- Ra2AuBi in #225: r2SCAN+rVV10 magnetic moment 0.0 μB/atom
- Li4Ta5Os4Al3 in #215: PBE formation energy -0.3 eV/atom
- Ta2V2CrOs3 in #6: r2SCAN magnetic moment 0.2 μB/atom
- LiTbMgHg4 in R3m: r2SCAN volume 22 Å³/atom